Compound	Space group	Case	Method	Remark	Result
amorphous form of In₂O₃	-	O atom (bonded to 4 In; 2.53 Å from the defect) at interstitial H (charge -1; as a hydroxyl; nearest metals In at 2.6 Å, In at 2.7 Å, In at 2.7 Å, In at 3.2 Å and In at 3.2 Å)	LAK on r2SCAN geometries	such values missed their lab check; a learned potential made the glass; it may ionize in a larger cell; metals trap two of the electrons, and in HSE06 such forms are almost never as stable as charge +1; includes a lasting rearrangement of the glass	¹⁷O C_Q 2.77 MHz
thermal (plasma-free) ALD of Rh on Rh(111), RhF₆ + SiH₄ chemistry	-	doses: 10 Pa for 2 s then 100 Pa for 10 s, with 5 s purges	a mean-field microkinetic model on optB88-vdW//rev-vdW-DF2 (worse than guessing on published processes)	this model missed its lab check; some by-products' volatility is assumed; saturation is unsure, as dense layers rebuild the surface; near this end, the outcome rests on a by-product's vapour pressure, which is very unsure	T_low of the atomic layer deposition window, scanned from 50 to 400 °C 125 °C
β-ZrF4(100)	-	reaction Zr(py)* + pyridine(g) → Zr(py)2* (py = pyridine) at a top Zr atom (originally bonded to 6 F), 1.54 nm² cell	HSE06-D3(BJ)//r2SCAN+rVV10	not checked against measurements; a state may be metastable	ligand-uptake reaction energy -0.93 eV
bare tetragonal SrTiO3(001), SrO-ended	-	etch step PF3(g) → F (on 3 Sr and 1 Ti) + PF2 (on 1 O and 2 Sr) (PF3 breaking its P-F bond), 1.21 nm² cell	RPBE//r2SCAN+rVV10	not checked against measurements	reaction energy with the separated reactants as the zero of energy -2.54 eV
clean RuAl(110) slab	-	surface Ru atom (bonded to 6 Al and 4 Ru, and to O of the adsorbate; 0.1 Å above the adsorbate-free surface's top heavy atom; one of 4 alike) beside intact adsorbed RuO4, coverage 1.00 × 10¹⁴ cm⁻²	RPBE ΔSCF on r2SCAN+rVV10 geometries	its lab check passed, but had no case like this; partly dissociated, with a bond stretched by over 18%; at best metastable, as a reacted form is lower	Ru 3d5/2 chemical shift referenced to the substrate's own Ru 3d5/2 line 0.25 eV
4H-SiC	No. 186	Be atom occupying a C lattice site (Be_{C}), 4H phase, carbon k position, q = -2, 1×10²⁶ defects/m³, orientation-averaged, no scattering by free electrons or holes	r2SCAN + T-matrix and Boltzmann transport	this method missed its lab check on dopants that give free carriers; the defect's scattering is probably a little low; the change in the bonds probably reaches beyond the atoms calculated	phonon thermal conductivity at 300 K with defect-induced force-constant changes but no mass difference 271 W/m·K
short-circuited Mo(110)/Hf₀.₅Zr₀.₅O₂(001)/Mo(110) capacitor with a polar Pca2_1 film	-	8 cation planes thick, ordered alloy, bcc Mo strained to fit the film, abrupt single-domain model, polarization counted from cubic fluorite, with Ti in place of all the outermost cations at its top interface, polarized toward the top interface	PBEsol with a finer k-mesh on r2SCAN+rVV10 geometries	the same calculation in HSE06 missed its lab check	φ_Bn at the interface where P points from the electrode into the film 1.52 eV; conduction-band offset from the electrode Fermi level (P toward the interface) 1.71 eV; Φ_p (P pointing away from the interface) 2.54 eV; hole barrier height for polarization directed toward the interface 2.34 eV
wurtzite ZnO with Mg on 50% of the cation sites	-	(0001) film at -3% biaxial strain, one quasi-random Zn24Mg24O48 cell	r²SCAN	not checked against measurements	low-frequency dielectric constant for E ⊥ c, clamped cell 6.48; ε_33^S (static) 7.13
Mo(PhEt)2 adsorbed on Mo(110) precovered with 9.1 O per nm²	-	1.75 nm² cell, PhEt: ethylbenzene	rev-vdW-DF2	this method missed its lab check on clean surfaces; includes a transfer of charge that depends on the cell, and is probably overstated; it binds differently on the clean surface	adsorption energy penalty vs. the clean surface (positive = weaker binding) 0.44 eV
diamond cubic Si	Fd-3m	Pt on Si's site next to interstitial O, charge +1, spin 1/2, about Cs symmetry, nucleus: Si with 1 Pt at 2.33 Å and 3 Si at 2.35 to 2.37 Å, 2.33 Å from the atom with the most spin	PBEsol on HSE06 geometries	probably depends on the cell's size	∫(ρ↑ − ρ↓) dV over the atom's Voronoi cell 0.083 electrons
amorphous In-Zn-O with In:Zn = 2:1	-	In atom (with a share of the trapped electrons; neighbours O at 2.16, 2.17 and 2.20 Å; nearest metal In at 3.33 Å; 1.71 Å from the defect) at an O vacancy (charge 0; the missing O was bonded to 3 In; nearest metals In at 1.7 Å, In at 1.8 Å, In at 2.8 Å, In at 3.3 Å and In at 3.7 Å)	r2SCAN ΔSCF	not checked against measurements; a learned potential made the glass	indium 3d core-level binding energy minus its mean value in the film without defects -0.24 eV
atomic C adsorbate on the Ru(101̄0) slab	-	1.4 C/nm², most stable site	rev-vdW-DF2	-	wavenumber ν̃ of the lowest of three localised carbon vibrations in a static lattice 297 cm^-1; wavenumber ν̃ of the second highest of three localised carbon vibrations in a static lattice 451 cm^-1; highest of three vibrational eigenfrequencies with only the C atom free to move 544 cm^-1